{"formula": "zinc monoxide", "case": "O-site As, total magnetic moment 2 μB for q = +1 and 1 μB for q = 0", "xc": "HISS", "remark": "the carrier changes its orbital on the way; from an extrapolated curve; such barriers missed their lab check, and real ones can be far lower", "ΔEb for electron capture, q = +1 (classical, from potential energy curves along the configuration coordinate) [eV]": 0.22, "classical hole-capture energy barrier from the crossing of the configuration-coordinate curves, initial charge 0 [eV]": 0.49}
{"formula": "rutile GeO2", "sg": "P42/mnm", "case": "Rh on Ge's site, net spin 1 μB at charge 0 and 0 μB at charge -1", "xc": "DD-r²SCAN", "remark": "such barriers missed their lab check, and real ones can be far lower", "ΔEb for electron capture, q = 0 (classical, from potential energy curves along the configuration coordinate) [eV]": 1.04, "activation barrier for capture of an electron at charge 0, Marcus model [eV]": 1.08, "classical hole-capture energy barrier from the crossing of the configuration-coordinate curves, initial charge -1 [eV]": 0.94, "Marcus barrier height for hole trapping at the defect with charge -1 [eV]": 0.88}
{"formula": "A-lanthanum sesquioxide", "case": "La-site Sb, total magnetic moment 1 μB for q = +1 and 0 μB for q = 0", "xc": "r²SCAN", "remark": "one charge is never the lowest (negative U); such barriers missed their lab check, and real ones can be far lower", "ΔEb for electron capture, q = +1 (classical, from potential energy curves along the configuration coordinate) [eV]": 0.86, "activation barrier for capture of an electron at charge +1, Marcus model [eV]": 1.03}
{"formula": "beta-Si3N4", "sg": "P63/m", "case": "P on Si's site next to P on Si's site, net spin 0 μB at charge 0 and 1 μB at charge -1", "xc": "HISS", "remark": "it has rearranged away from the named sites; one charge is never the lowest (negative U); from an extrapolated curve; such barriers missed their lab check, and real ones can be far lower", "ΔEb for electron capture, q = 0 (classical, from potential energy curves along the configuration coordinate) [eV]": 0.10, "activation barrier for capture of an electron at charge 0, Marcus model [eV]": 0.10, "Marcus barrier height for hole trapping at the defect with charge -1 [eV]": 1.32}
{"formula": "rhombohedral lanthanum aluminium oxide", "case": "Al-site Sb, total magnetic moment 1 μB for q = +1 and 0 μB for q = 0", "xc": "DD-r²SCAN", "remark": "one charge is never the lowest (negative U); such barriers missed their lab check, and real ones can be far lower", "ΔEb for electron capture, q = +1 (classical, from potential energy curves along the configuration coordinate) [eV]": 0.01, "activation barrier for capture of an electron at charge +1, Marcus model [eV]": 0.00, "classical hole-capture energy barrier from the crossing of the configuration-coordinate curves, initial charge 0 [eV]": 2.14, "Marcus barrier height for hole trapping at the defect with charge 0 [eV]": 0.99}
{"formula": "4H-carborundum", "sg": "P6_3mc, No. 186", "case": "H interstitial adjacent to Si-site vanadium, k configuration on the Si sublattice, M(q = -1) = 1 μ_B, M(q = -2) = 2 μ_B", "xc": "HISS", "remark": "such barriers missed their lab check, and real ones can be far lower", "ΔEb for electron capture, q = -1 (classical, from potential energy curves along the configuration coordinate) [eV]": 0.33, "activation barrier for capture of an electron at charge -1, Marcus model [eV]": 0.32}
{"formula": "aluminium nitride", "case": "Al-site Be, total magnetic moment 1 μB for q = 0 and 0 μB for q = -1", "xc": "HSE06", "remark": "from an extrapolated curve; such barriers missed their lab check, and real ones can be far lower", "classical hole-capture energy barrier from the crossing of the configuration-coordinate curves, initial charge -1 [eV]": 0.00, "Marcus barrier height for hole trapping at the defect with charge -1 [eV]": 0.01}
{"formula": "low quartz (silicon(IV) oxide)", "case": "H interstitial adjacent to Si-site P, total magnetic moment 0 μB for q = 0 and 1 μB for q = -1", "xc": "HSE06", "remark": "one charge is never the lowest (negative U); one vibration describes it poorly; such barriers missed their lab check, and real ones can be far lower", "ΔEb for electron capture, q = 0 (classical, from potential energy curves along the configuration coordinate) [eV]": 0.60}